Calculated properties

Calculations on hexagonal barium calcium selenide BaCaSe2 (space group P6_3/mmc) with DFT-PBEsol yield a cell volume per atom of 30 A^3/atom.

Calculations on rhombohedral MgSrNH (space group R3m) with PET-OMAD-S (machine-learned potential) yield a lowest zone-center optical phonon frequency (negative if imaginary) of 188.2 cm^-1.

Calculations on TiSnO4 (space group I41md) with TPSSh yield a theoretical direct band gap of 2.824 eV.

Calculations on NiPtCu8 (space group P4/m) with DFT-r2SCAN yield a cell volume per atom of 12 A^3/atom.

Calculations on monoclinic AcLaLi4K2As4 (space group C2/m) (ε_biax = +1% in the (001) plane) with LAK yield a theoretical direct band gap of 1.513 eV.

Calculations on Ag3SbS2TeSe (space group P1) with TPSSh yield a theoretical band gap of 0.5 eV.

Calculations on tetragonal BeMg3N2O (space group P4/mmm) with DFT (LDA) (remark: doubtful: it includes the strain energy of another functional's geometry) yield an E_f of -1.6 eV per atom.

With SevenNet-0+D3(BJ) (machine-learned potential), we obtain for rhombohedral Ga4InP3As2 (space group R3m) (remark: without LO-TO splitting) a highest phonon wavenumber at q = 0 (without LO–TO splitting) of 357 cm^-1.

With DFT (LDA), we obtain for trigonal Ge2Si (space group P3m1) (ε_biax = -0.75% in the (0001) plane) a cell volume per atom of 21 A^3/atom.

With DFT-r2SCAN, we obtain for rhombohedral W3PN2 (space group R32) a theoretical band gap of 0.0 eV.

Calculations on Zr2Ta3Nb3O12 (space group P1) with DFT-PBEsol yield a bulk modulus B of 145 GPa.

Calculations on trigonal vanadium zirconium platinum sulfide VZrPtS6 (space group P3m1) with HSE06+D3(BJ) yield an E_f of -1.1 eV per atom.

With DFT-PBEsol, we obtain for TiAuIn (space group F-43m) an E_f of -0.3 eV per atom.

With DFT (LDA), we obtain for tetragonal lead strontium sulfide PbSr3S4 (space group P4/mmm) (remark: doubtful) a low-frequency dielectric constant of 33.

Calculations on cubic intermetallic YbPdLi4 (space group F-43m) with DFT-PBEsol yield a cell volume per atom of 17 A^3/atom.

With DFT-PBEsol, we obtain for orthorhombic gallium aluminum arsenide GaAl2As3 (space group C222) a theoretical band gap of 1.2 eV.